Task: estimate the PBEsol+SOC result for Ir substituting for Ta (3-fold site) in Ba5Ta4O15 (space group P-3m1) (1 in 4) (remark: doubtful: the moment doesn't fit the electron count, so bands are partly filled on this k-mesh).
Answer: total magnetic moment per cell 1.056 Bohr magnetons, largest on-site spin moment 0.499 Bohr magnetons and magnitude of the largest atomic orbital magnetic moment 0.057 Bohr magnetons

Q: What does HSE06 give for Sb substituting for Te in WMo2S5Te (space group P3m1) (1 in 7) (remark: doubtful)?
A: The total magnetic moment per cell is 0.500 Bohr magnetons and the largest on-site spin moment is 0.088 Bohr magnetons.

Task: estimate the rVV10 result for a P substitutional on Se (site 2 of 4) in In2GaSe2S (space group P3m1, #156) (1 in 16) (remark: doubtful).
Answer: total magnetic moment per cell 0.331 Bohr magnetons and largest on-site spin moment 0.051 Bohr magnetons

Q: What does PBEsol+SOC give for Au substituting for Mg in MgO2 (space group Pa-3) (1 in 16)?
A: The total magnetic moment per cell is 0.969 Bohr magnetons, the largest on-site spin moment is 0.441 Bohr magnetons and the magnitude of the largest atomic orbital magnetic moment is 0.244 Bohr magnetons.